Computed values

hydroxylated (101) surface of α-cristobalite SiO₂, 4.9 OH nm⁻², all single silanols, reaction Hf-O-H* + SiCl4 → Hf-O-SiCl3* + HCl (next cycle's ligand exchange; following O-H* + HfCl4 → O-HfCl3* + HCl and then O-HfCl3* + H2O → O-HfCl2(OH)* + HCl and then O-HfCl2(OH)* + H2O → O-HfCl(OH)2* + HCl and then O-HfCl(OH)2* + H2O → O-Hf(OH)3* + HCl; the grafted Hf is bonded to one O and one OH of the surface), 1.63 nm² supercell | rev-vdW-DF2//r2SCAN+rVV10 (remark: not checked against measurements) | energy of adsorption before reaction, with negative values for bound states: -0.51 eV | energy of the separated products relative to the separated reactants: -0.38 eV | energy change from the separated reactants to the separated products, at the energetically preferred site found: -0.63 eV | reaction energy ΔE, separated reactants → adsorbed products (before desorption): -0.92 eV | E_des of the gaseous product: 0.54 eV
a regular In-O bond near the interface of amorphous Al2O3 on amorphous InGaZnO4, 2.0 Å into the amorphous InGaZnO4 from interface 1, total charge 0, reaction: among the atoms of In-O + HF, a step that breaks In-O, In-O, In-O, In-O, Zn-O, O-Al and O-H and forms In-O, In-O, In-F, In-O, O-Al, O-Al and O-H | r2SCAN+rVV10 (remark: one path at one site in one model; not checked against measurements) | reaction energy, ΔE: -0.51 eV
CoSi₂ in No. 225, free-standing [110] nanowire (d = 1.63 nm), 63 atoms per unit cell, composition Co₂₁Si₄₂ | PBEsol on rescaled r2SCAN geometries (remark: not checked against measurements) | energy per atom relative to the bulk crystal at 0 K: 0.392 eV/atom | excess energy per unit nominal surface area at 0 K: 2.05 J/m2
C in Fd-3m, Sr on C's site, charge -1, 1 unpaired electron | r2SCAN (remark: its structure depends on the supercell's size) | Sr self-force constant along the softest principal axis: 23.7 eV/Å² | on-site force constant of Sr along the intermediate principal axis: 32.1 eV/Å² | Sr self-force constant along the stiffest principal axis: 44.3 eV/Å²
gas-phase reaction Si(NEt2)(OMe)3 → Si(OMe)3 + NEt2 | ωB97M-V//PBE0-D3(BJ) (remark: not checked against measurements) | bond dissociation enthalpy, ΔH_298: 431.6 kJ/mol | reaction free energy at 298 K and 1 bar: 371 kJ/mol | reaction free energy at 500 K and 1 bar: 329 kJ/mol | reaction free energy at 700 K and 1 bar: 288 kJ/mol
amorphous indium gallium zinc oxide with an atomic ratio of In:Ga:Zn = 2:3:1, O atom (neighbours Ga at 1.90 Å (which has 5 O), Ga at 1.94 Å (5 O), Ga at 1.98 Å (5 O), Zn at 2.15 Å (5 O); 2.46 Å from the defect) at interstitial H (charge 0; as H on metal; nearest metals Zn at 1.8 Å, Ga at 2.6 Å, Ga at 2.7 Å, Ga at 2.9 Å and Zn at 3.1 Å) | LAK on r2SCAN geometries (remark: a learned potential made the glass; this form is never the stable one in HSE06) | s-orbital spin population in the atom's PAW sphere: 0.005 electrons | atomic p spin population (PAW sphere): 0.074 electrons
Mg-doped wurtzite BeO with Mg on 16.7% of cation sites, fully relaxed, single Be₄₀Mg₈O₄₈ SQS | LDA (remark: not checked against measurements) | static dielectric constant in the c-plane, strain-clamped: 7.09 | static dielectric constant parallel to c at constant strain, ε_∥^S: 8.27 | ε∞ (E ⊥ c): 3.09 | electronic dielectric constant along [0001]: 3.15
gaseous WO2S, name: dioxosulfidotungsten | B2GP-PLYP-D3(BJ)//ωB97X-D3(BJ) (remark: not checked against measurements) | vertical ionisation energy (VIE): 9.88 eV | adiabatic ionization energy: 9.55 eV | electron affinity (vertical): 3.14 eV | EA_ad: 3.39 eV | vertical detachment energy of the anion: 3.94 eV
aqueous [IrCl5(H2O)]²⁻, octahedral, singlet | B3LYP-D4/C-PCM with no outer waters | maximum harmonic frequency ω_max: 3737 cm⁻¹
otherwise H-covered Si(001)-2×1, reaction BCl3(g) → BCl2* + Cl* (dissociative adsorption) at neighbouring atoms of two dimers in one row (bare Ge and bare Ge), 2.36 nm² cell | r2SCAN+rVV10 | r(B-Ge), bond formed, in the product geometry: 2.05 Å | r(Cl-Ge), bond formed, in the product geometry: 2.20 Å
amorphous indium gallium zinc oxide with an atomic ratio of In:Ga:Zn = 2:1:1, O atom (bonded to 2 In, 1 Ga and 1 Zn at 1.89 to 2.43 Å), quenched structure 2, no defects | HSE06 on r2SCAN geometries (remark: such values missed their lab check; a learned potential made the glass) | NQCC C_Q for ¹⁷O: -2.10 MHz
neutral Si–N hydrolysis of Si(NH₂)F₂-NHSiH₃ (Si3N4 cluster model) in water, in pure water, 3 extra waters treated explicitly, associative pathway other than the most favorable one found | DLPNO-CCSD(T)/CBS//B3LYP-D4 plus ωB97M-V/SMD solvation (remark: this method missed its lab check; the vibrations don't confirm a saddle; ωB97M-V's Si-N barriers are far below those from measured etch rates) | overall free-energy barrier ΔG‡ (25 °C, largest climb from the reactants or any earlier minimum): 81.1 kJ/mol
hydrolytic Si–N scission by the acid H₃O⁺(aq) in a Si(NH₂)₃-N(SiH₃)₂ cluster representing silicon nitride, 3 extra explicit H2O, [etchant] = 1 M, associative pathway | ωB97M-V/C-PCM//B3LYP-D4 (remark: this method missed its lab check; in ωB97M-V/SMD it lies below a neighboring minimum, so is no barrier from that side) | G_rel of the 4th TS (H transfer, 25 °C, zero at separated reactants): -20.7 kJ/mol
transition state for inward diffusion of B at NiSi(111) with mixed Ni/Si termination, axes b < a < c, 1.3 B atoms/nm², between its most stable site up to 2.15 Å deep and that 2.15 to 4.3 Å deep | rev-vdW-DF2 (remark: rough, as the saddle is mainly a motion of other atoms; the saddle leads to a state with a displaced host atom) | lower of the two B vibrational frequencies perpendicular to the path (host atoms fixed): 385 cm⁻¹ | frequency ν of the stiffer of the two B vibrations perpendicular to the diffusion path, host held fixed: 559 cm⁻¹
amorphous InGaZnO₄, In atom (bonded to 5 O; 2.63 Å from the defect) at an O vacancy holding two H (charge +2; as one H on metal and a hydroxyl; the missing O was bonded to 3 In and 1 Zn; nearest metals In at 1.8 Å, Zn at 2.0 Å, In at 2.4 Å, In at 2.6 Å and Ga at 3.5 Å) | r2SCAN (remark: such values missed their lab check, which had only other elements; a learned potential made the glass; includes a lasting rearrangement of the glass) | indium-115 quadrupolar coupling C_Q: 249 MHz | quadrupolar asymmetry parameter η_Q: 0.51
interstitial O in a stack of amorphous SiO₂ between Mo(110) electrodes with 1.8 more O per nm², 1.4 Å from the terminating plane of the electrode at interface 2, density per area 8.9×10¹³ cm⁻² | PBEsol (remark: one site in one model) | number of electrons the electrode gains from the defect, from Bader analysis: 0.14 | Q_Bader(O): -1.46 e
gamma-TiCu in P4/nmm, (001) top surface, current in that plane and perpendicular to [100], single crystal with fully diffuse surfaces | r2SCAN + a Boltzmann size-effect model (remark: not checked against measurements; its bulk resistivity comes from a calculation that missed its lab check) | ρ_film (5 nm, 295 K): 22.5 μΩ-cm | ρ_film (10 nm, 295 K): 19.4 μΩ-cm | ρ_film (20 nm, 295 K): 17.7 μΩ-cm
SiO₂/Si(110) interface, Si atom (bonded to 4 O at 1.57 to 1.81 Å; 0.0 Å from the defect's centre; 4.0 Å into the amorphous SiO2 from the interface) at a Si dangling bond (backed by three O) (charge +1; 4.0 Å into the amorphous SiO2 from the interface) in a stack | HSE06 (remark: one small model of the interface; atoms move off their sites) | ground-state intrinsic atomic orbital (IAO) charge on the silicon atom: 1.84 e
amorphous AlF3, reaction Al(acac)* + 2 F* → Al vacancy + AlF2(acac)(g) at a top Al atom (originally bonded to 5 F), 1.39 nm² cell | HSE06-D3(BJ)//r2SCAN+rVV10 (remark: not checked against measurements; one site of one small amorphous model) | energy required for desorption of the etch product: 3.19 eV
wurtzite AlN with Ca on 16.7% of the cation sites and V on 8.33% of the cation sites, stress-free, one quasi-random Al36Ca8V4N48 cell | HSE06 | c-axis longitudinal speed of sound under open-circuit conditions: 9.24 km s⁻¹
4H-SiC(000-1) with H on all other sites, reaction C2H5* → H* + C2H4(g) (β-hydride elimination; the group's β H atom goes to the C atom that bore the alkyl) at two neighbouring top atoms (C-C2H5 and C-H), 0.98 nm² supercell | r2SCAN+rVV10 | ΔZPE‡: -0.21 eV | zero-point energy correction to the reaction energy to the separated products: -0.16 eV
gas-phase reaction Al(N(CH3)2)2(Me-amd) → Al(CH3NC(CH2)NCH3)(N(CH3)2) + HN(CH3)2, Me-amd: N,N'-dimethylacetamidinate | r2SCAN+rVV10//PBE0-D3(BJ) (remark: not checked against measurements) | 298 K enthalpy of reaction: 229.4 kJ/mol
monoclinic HfO₂ in No. 14, point defect P(O), 3-fold Hf-coordinated O site, mean distance 2.08 Å, total magnetic moment 1 μB for q = 0 and 0 μB for q = -1 | r2SCAN (remark: one charge is never the lowest (negative U); this method missed its lab check) | acceptor level (−1/0) above E_v: 2.55 eV | acceptor level (−1/0) below E_c: 2.04 eV
Hhfac adsorbed on Ir(111), Hhfac: hexafluoroacetylacetone (enol) | rev-vdW-DF2 | shortest interfacial O–Ir bond, adsorbate O to surface Ir: 2.05 Å | shortest interfacial C–Ir bond, adsorbate C to surface Ir: 2.13 Å | length of the longest O-C bond within the adsorbed species: 1.41 Å | largest C-C bond length inside the adsorbate: 1.53 Å | length of the longest C-F bond within the adsorbed species: 1.36 Å
YPdZn in P-62m, r2SCAN structure | r2SCAN + spin-orbit coupling | (ρ₀λ)_a, constant mean free path: 20.6 ×10⁻¹⁶ Ω m² | resistivity–mean free path product for transport along c, constant-λ approximation: 9.15 ×10⁻¹⁶ Ω m² | ρ·λ (constant-MFP model, with ρ taken as 3/Tr σ): 14.5 ×10⁻¹⁶ Ω m²
reaction Mo(Cp)* + O* → Mo* + cyclo[CH(O)CHCHCHCH]* on Mo(321) | harmonic transition-state theory on optB88-vdW//rev-vdW-DF2 (remark: the same calculation in rev-vdW-DF2 missed its lab check on barriers; only an estimate, as no saddle converged) | 200 °C forward rate constant per site at unit coverages, log10(k/s⁻¹): -11.1 | 300 °C forward rate constant per site at unit coverages, log10(k/s⁻¹): -6.7 | 400 °C forward rate constant per site at unit coverages, log10(k/s⁻¹): -3.6 | log10 of the reverse rate constant in s⁻¹ at 300 °C, per site at unit coverages: 8.4
gas-phase reaction ZrCp2Me2 → ZrCpMe2 + Cp | a collision-limit estimate on r2SCAN-D4//PBE0-D3(BJ) (remark: not checked against measurements) | upper-bound log10 k(p→∞) at 200 °C, with k in s⁻¹: -22.6 | upper-bound log10 k(p→∞) at 300 °C, with k in s⁻¹: -14.9 | upper-bound log10 k(p→∞) at 400 °C, with k in s⁻¹: -9.5
SiHCl* on Si-terminated Mo₃Si(110) | rev-vdW-DF2 (remark: some starts fell apart, so it may be short-lived) | net QTAIM charge on the adsorbate: -0.25 e | work function change upon adsorption at one adsorbate per 1.35 nm²: 0.13 eV | wavenumber of the stiffest harmonic adsorbate mode: 1533 cm⁻¹
bare Ru(0001), tricarbonyl(1,3-cyclohexadiene)ruthenium adsorbed on a full inhibitor layer of 3-hexyne (bound by hexyne → C6H9* + ½ H2; 3.2 per nm²), 1.57 nm² cell | r2SCAN+rVV10 (remark: not checked against measurements) | adsorption energy for molecular (undissociated) adsorption, negative if favorable: -0.53 eV
monoclinic (P21/c) Hf0.5Zr0.5O2 with Al on 12.5% of the cation sites and compensating vacancies on 3.12% of the O sites, clamped to the polar phase's (111) plane at -2% biaxial strain, in its own lowest orientation, one quasi-random Hf14Zr14Al4O62 cell | r2SCAN+rVV10 (remark: the monoclinic phase is strongly distorted) | crystallographic density: 7.513 g/cm³ | effective polar phonon frequency ω_eff: 312 cm⁻¹
gas-phase reaction HfCl(NH2)3 → HfCl(NH2)2 + NH2 | a collision-limit estimate on CCSD(T)//PBE0-D3(BJ) (remark: not checked against measurements) | upper-bound log10 k(p→∞) at 200 °C, with k in s⁻¹: -30.5 | upper-bound log10 k(p→∞) at 300 °C, with k in s⁻¹: -22.0 | upper-bound log10 k(p→∞) at 400 °C, with k in s⁻¹: -16.1
reaction Sc(Me-amd)2* → Sc(Me-amd)* + Me-amd* on Al/Sc-terminated Al3Sc(111), Me-amd: N,N'-dimethylacetamidinate | rev-vdW-DF2 (remark: this method puts whole depositions too far uphill) | reaction energy at infinite separation of the adsorbed species: 0.57 eV